DFT results

SiC (P63mc), recoiling Si atom, 4H polytype, on one of the polytype's inequivalent sites, bonded to 4 C, 192-atom cell at 0 K, kicked about 3° off [000-1], 68° from pointing at a bonded neighbour, on a line that passes 0.2 Å from the C atom 3.1 Å ahead, one trajectory after a recoil of 42.8 eV by r2SCAN molecular dynamics -> PKA displacement at t = 37.72 fs 1.87 Å, PKA displacement at t = 54.44 fs 1.05 Å, PKA displacement at t = 81.97 fs 0.19 Å, PKA displacement at t = 122.39 fs 0.24 Å, PKA displacement at t = 185.06 fs 0.14 Å, PKA displacement at t = 275.85 fs 0.28 Å
SiO2, Si PKA, α-quartz type, PKA coordinated by 4 O, 180-atom supercell, 0 K, recoil direction [-0.06 -0.94 1 0.29], 48° from the direction to a bonded neighbor, impact parameter 1.2 Å with the O atom 1.1 Å ahead, PKA energy 35.7 eV, single trajectory by r2SCAN molecular dynamics -> PKA displacement at t = 3.59 fs 0.54 Å, PKA displacement at t = 5.07 fs 0.75 Å, PKA displacement at t = 7.46 fs 1.04 Å, PKA displacement at t = 11.05 fs 1.46 Å, PKA displacement at t = 17.09 fs 2.08 Å, PKA displacement at t = 25.19 fs 2.80 Å
InGaAs2, In PKA, single 18.8 eV PKA trajectory in CuAu-ordered zinc blende, 144-atom cell, T = 0 K, struck atom bonded to 4 As, kicked about 3° off [100] and 56° from the nearest bond, line passing 1.9 Å from the As atom 4.5 Å ahead by r2SCAN molecular dynamics -> PKA displacement at t = 74.69 fs 3.52 Å, PKA displacement at t = 113.37 fs 4.15 Å, PKA displacement at t = 165.99 fs 4.08 Å, PKA displacement at t = 249.26 fs 4.00 Å, PKA displacement at t = 376.76 fs 3.90 Å, PKA displacement at t = 556.76 fs 4.66 Å
WS2, W PKA, 2H polytype, bonded to 6 S, 150-atom supercell at 0 K, r2SCAN+rVV10 lattice, recoil along [-1 0.52 0.48 0.11], 36° off a bond direction, passing 0.9 Å from the W atom 3.0 Å ahead, single trajectory at 35.7 eV recoil by r2SCAN molecular dynamics -> PKA displacement at t = 8.61 fs 0.52 Å, PKA displacement at t = 12.54 fs 0.74 Å, PKA displacement at t = 18.97 fs 1.07 Å, PKA displacement at t = 27.6 fs 1.45 Å, PKA displacement at t = 42.9 fs 1.87 Å, PKA displacement at t = 62.16 fs 2.15 Å